formula & symmetry & system & theory & result \\
\hline
Hf2Ti2VN5 & I4/mmm & at 8 GPa & PBEsol & electronic DOS in a window of about ±0.2 eV centered on the Fermi energy 0.463 states/eV per atom \\
cubic ZrNbF$_6$ & Fm$\bar{3}$m & (111) biaxial strain, ε = -1% & PBE & cell volume per atom 18.2 Å³ per atom \\